DFT results

crystal; case; theory; remark; result
amorphous InZnO_x (In/Zn = 2/1); "O atom (bonded to 2 In and 1 Zn; 2.83 Å from the defect) at an O vacancy (charge +2; the missing O was bonded to 3 In and 1 Zn; nearest metals In at 2.3 Å, In at 2.3 Å, In at 2.6 Å, Zn at 2.7 Å and In at 3.3 Å)"; DFT (r2SCAN); "such values missed their lab check; a learned potential made the glass; includes a lasting rearrangement of the glass"; "quadrupole coupling C_Q of ¹⁷O 4.07 MHz; field-gradient asymmetry η 0.17"
alpha-cristobalite SiO₂ (101) surface carrying 4.9 × 10¹⁴ single silanols/cm²; band of the O-H stretch of weakly hydrogen-bonded OH bonded to Si (4 modes per cell) at the reacting site after the step O-H* + MoOCl4 → O-MoOCl3* + HCl, A_cell = 1.6 nm²; DFT (PBEsol); "not checked against measurements; the product may have lower forms; rough, from few k-points"; infrared intensity (per cell, summed over both in-plane directions) 1200 km/mol
amorphous InGaO_x (In/Ga = 1/2); "In atom (bonded to 6 O; 3.39 Å from the defect) at an O vacancy holding one H (charge +1; as H on metal; the missing O was bonded to 1 In and 2 Ga; nearest metals Ga at 1.7 Å, In at 2.0 Å, Ga at 2.6 Å, Ga at 3.3 Å and In at 3.4 Å)"; HSE06 on r2SCAN geometries; "such values missed their lab check, which had only other elements; a learned potential made the glass"; quadrupole coupling C_Q of ¹¹⁵In 242 MHz
fluorinated β-Ga₂O₃(010) with 11.6 F/nm²; ligand transfer F* + SiH2Cl2 → Cl* + SiH2FCl, which hands Cl to a top Ga atom (originally bonded to 3 F and 2 O), A = 1.37 nm² per surface cell; rev-vdW-DF2//r2SCAN+rVV10; "not checked against measurements; the ligand ends on another atom; the surface is metastable, as it has a lower form"; "reaction energy (from the separated reactants to the separated products) -0.75 eV; desorption energy of the gaseous product 0.01 eV"
the gas-phase dissociation B(NH2)(NHtBu)2⁺ → B(NHtBu)2⁺ + NH2; -; ωB97M-V//ωB97X-D3(BJ); not checked against measurements; dissociation energy at 0 K 2.20 eV
Er/F co-substituted rutile TiO₂ (1 Ti-site Er and 1 O-site F per 8 f.u.); most stable configuration found, cell and ions fully relaxed, Cm symmetry, ideal rutile axes (a ≤ b); DFT (LDA); "the same calculation in r2SCAN+rVV10 missed its lab check; functionals disagree on how polar it is; the cell is polar, so this may be a frozen ferroelectric's response; undoped rutile TiO2 comes out much too soft"; "soft-mode frequency along a 71 cm-1; soft-mode frequency along b 71 cm-1; soft-mode share of the ionic permittivity along a 0.11; soft-mode share of the ionic permittivity along b 0.11; soft-mode share of the ionic permittivity along c 0.15"
(2×1)-reconstructed Si(100) surface with each dimer atom capped by a single H; band of the bend of SiH bonded to three Si (6 modes per cell) at the reacting site after the step Si-H* + Hf(OMe)4 → Si-Hf(OMe)3* + MeOH, A_cell = 1.2 nm²; DFT (PBEsol); "not checked against measurements; the product may have lower forms"; infrared intensity (per cell, field normal to the surface) 1.1 km/mol
zinc-blende Si₀.₅Ge₀.₅; Au_Si, an ordered alloy, charge +1, spin 1, about C1 symmetry, nucleus: Ge with 3 Si at 2.38 to 2.42 Å and 1 Au at 2.50 Å, 2.5 Å from the atom with the most spin; hybrid DFT (HSE06); "the ground state is unsure; the isotropic part lacks core polarization"; "isotropic ⁷³Ge hyperfine coupling a -11.9 MHz; axial ⁷³Ge hyperfine coupling b (A∥ = a + 2b) -5.18 MHz"
the reaction Al(C2H5)I* → Al(C2H5)* + I* on Al/Cu-terminated θ-CuAl2(101); -; r2SCAN+rVV10//rev-vdW-DF2; the same calculation in rev-vdW-DF2 missed its lab check; activation barrier from the adsorbed reactant 0.20 eV
monoclinic HfO₂; Si_Hf-W_Hf pair, spin state with total moment 2 μB for defect charge -2 and 1 μB for defect charge -3, metastable form of the defect at charge -2; DFT (r2SCAN); "the pair isn't bound at some charges; one charge would lose its carrier to a band; from an extrapolated curve; such values missed their lab check"; "relaxation energy (charge -3, from the geometry of charge -2) 0.60 eV; Huang Rhys factor (charge -3, from the geometry of charge -2) 15"
amorphous phase of In-Ga-Zn-O with 1:3:6 cation stoichiometry; "H atom (of a hydroxyl; nearest O at 0.976 and 1.76 Å; its O has Zn at 1.95 Å (which has 3 O), Zn at 2.00 Å (4 O), Zn at 2.22 Å (5 O)) at interstitial H (charge -1; as a hydroxyl; nearest metals Zn at 2.4 Å, Ga at 2.4 Å, Zn at 2.5 Å, Zn at 2.6 Å and Ga at 2.6 Å)"; HSE06 on r2SCAN geometries; "such values missed their lab check, which had only other elements; a learned potential made the glass; metals trap two of the electrons, and in HSE06 such forms are almost never as stable as charge +1; includes a lasting rearrangement of the glass"; "quadrupole coupling C_Q of ²H 0.252 MHz; field-gradient asymmetry η 0.02"
amorphous phase of In-Ga-Zn-O with 2:1:1 cation stoichiometry; "O atom (of a hydroxyl; neighbours Zn at 2.08 Å (which has 4 O), In at 2.17 Å (6 O), Zn at 2.21 Å (6 O); H at 0.972 Å; 0.97 Å from the defect) at interstitial H (charge +1; as a hydroxyl; nearest metals Zn at 2.5 Å, In at 2.6 Å, Zn at 2.7 Å, Ga at 2.9 Å and Zn at 2.9 Å), 1 eV smearing, energy calibration from the experimental ZnO peak position"; LAK with a full core hole on r2SCAN geometries; "not checked against measurements; a learned potential made the glass; includes a lasting rearrangement of the glass"; peak cross-section of the O K-edge absorption (the only peak) 1.47 Mb